Formula	System	Theory	Remark	Result
adsorbed H2S on clean NiAl(110)	intact molecule, surface coverage 1.08 nm^-2	rev-vdW-DF2	the same calculation in r2SCAN+rVV10 missed its lab check	adsorption energy (negative if bound) -0.39 eV
H_O (one H on an O site) in amorphous In-Ga-Zn oxide with In:Ga:Zn = 2:1:1	charge state -1, H bonded to two In atoms (1.87 and 1.94 Å), closest O 2.62 Å away from H	r2SCAN meta-GGA	a learned potential made the glass; this method's wavenumbers just missed their lab check	highest harmonic wavenumber of H 1526 cm-1; Bader charge of H -0.47 e
amorphous In-Ga-Zn oxide (In:Ga:Zn = 1:4:1)	O atom (bonded to 3 Ga; 3.98 Å from the defect) at an O vacancy (charge 0; the missing O was bonded to 1 In and 1 Ga; nearest metals Ga at 1.6 Å, In at 1.7 Å, Ga at 2.8 Å, Zn at 3.0 Å and Ga at 3.7 Å)	HSE06 on r2SCAN geometries	such values missed their lab check; a learned potential made the glass	quadrupole coupling C_Q of ¹⁷O 5.49 MHz
(111) facet of NiSi, Ni/Si-terminated, with adsorbed CHC	periodic surface cell of 1.16 square nanometres	rev-vdW-DF2	not checked against measurements	mean formation energy per adsorbate (0.9 per nm², against CH4(g) and H2(g)) 3.00 eV
amorphous HfO2 film surface with an areal OH density of 6.7/nm²	H2O adsorbed on a full inhibitor layer of trimethoxy(propyl)silane (bound by Si(nPr)(OMe)3 + H* → SiC5H13O2* + CH4O; 2.5 per nm²), 1.19 nm² periodic slab model	rev-vdW-DF2//r2SCAN+rVV10	r2SCAN+rVV10 missed its lab check on layers' densities and losses; one patch of a glass that a learned potential made	molecular adsorption energy (negative if bound) -0.56 eV
the reaction CH2CH* → CH2* + CH* on Ni(111)	-	RPBE//rev-vdW-DF2	-	activation barrier from the adsorbed reactant 0.88 eV
elementary step HN(CH3)2* + * → N(CH3)2* + H* on tetragonal MoSi2(112) with Si termination	-	rev-vdW-DF2	not checked against measurements	reaction energy (each species adsorbed separately) -0.37 eV
Cl-for-O substitution in amorphous In-Ga oxide with 1 In to every 1 Ga	mean value over the sites	DD-PBE0	a learned potential made the glass; not checked against measurements; the sites that gave a value needn't be typical	reaction energy of filling the O vacancy (negative if favourable) (from ½Cl2, charge 0 when empty and +1 when filled, Fermi level at the conduction band minimum) -1.42 eV